PBEsol on HSE06 geometries predicts that As on the Ga site (As_Ga) in wurtzite gallium mononitride [P6_3mc] (charge +1, spin 1/2, about C3v symmetry, nucleus: Ga with 4 N at 1.93 to 1.94 Å, 1.93 Å from the atom with the most spin, mean of 3 alike) (remark: this charge is never the stable one; the isotropic part lacks core polarization) has a Fermi contact term for ⁶⁹Ga of -22.5 MHz and a b(⁶⁹Ga) (axial hf term, A∥ = a + 2b) of 1.69 MHz.